DFT results

Within LDA (VWN), Sc2Pb (space group P63/mmc, no. 194) is found to have a N(E) within ~0.4 eV of E_F of 1.352 states/eV per atom. B1 MgTe was studied in WC, where its calculated E_gap equals 0.47 eV. Experiment gives MgTe (zincblende, F-43m) a band gap of 3.4 eV (direct, low temperature).